1. AuInO2 (R-3m): DFT (LDA) (remark: without LO-TO splitting) top zone-centre optical mode 645 cm^-1
2. Cu6Fe2ZrS8 (P-4m2): DFT (PBEsol) (remark: not the ground state) magnetization M 0.29 μB per atom
3. Y5Ti3Sb8 (R-3m, #166): MACE-MPA-0 (machine-learned potential) second-order elastic constant C44 53.96 GPa, Poisson's ratio (Hill) 0.254, polycrystalline P-wave velocity 4.299 km s⁻¹, aggregate shear-wave velocity VS 2.469 km s⁻¹, Debye characteristic temperature from elastic data 273.1 K
4. ScBN2 (P-6m2): rev-vdW-DF2 average DOS within approximately ±0.4 eV of the Fermi level 0.309 states/eV per atom
5. Hf3Ir (Pm-3n, #223): MACE-MPA-0 (machine-learned potential) formation energy per atom -0.41 eV per atom
6. HfPtS3Te (P3m1, #156): rev-vdW-DF2 formation energy per atom -1.01 eV per atom
7. ScSbSe3 (P21/m, #11): rVV10 calculated direct band gap 0.909 eV
8. C5H5NO3 (P-1, #2): DFT (LDA) calculated direct band gap 3.480 eV